1. Mg2HgZnSe4 (space group R3m, No. 160): r²SCAN+D3(BJ) volume 26 A^3/atom
2. Fe4Al3Ge (space group Im-3m, No. 229): r²SCAN volume 11 A^3/atom
3. L12 CrPd3: HSE06 (remark: not the ground state) volume 15 A^3/atom
4. SnSi4C (space group Imm2), at 4 GPa: HISS volume 18 A^3/atom
5. In5N2P2As (space group R3m, No. 160): r²SCAN volume 22 A^3/atom
6. BeCd4S5 (space group I-4m2, No. 119): r²SCAN volume 23 A^3/atom
7. TaAu (space group Cmmm, No. 65): r²SCAN volume 17 A^3/atom
8. RuPt (space group Pmma, No. 51): HSEsol volume 14 A^3/atom
9. Pd4InGaAl4 (space group C2/m, No. 12), P = 3 GPa: PBEsol volume 16 A^3/atom
10. Pt8NiPd (space group P4/m, No. 83): EAM (force field) volume 15 A^3/atom
11. Ti4ZnCoN2 (space group Amm2, No. 38): WC volume 12 A^3/atom
12. Sn2Si3C4Ge (space group I-4m2): MACE-MPA-0 (machine-learned potential) volume 15 A^3/atom